Computed values

When Ba4P6N12S in I-43m (wavelength: 248, thickness: 2000, diameter: 50, bias: 3, gap: HSE06, bands: semilocal) is calculated with AMSET (on r²SCAN's bands), the electron mobility (μe) in the PD is 143.1 cm²/(V s) and the μh (photodiode) is 7.6 cm²/(V s). We ran r2SCAN on the (10-14) surface of Sc2WC2N in P63/mmc and found that its work function φ is 3.62 eV.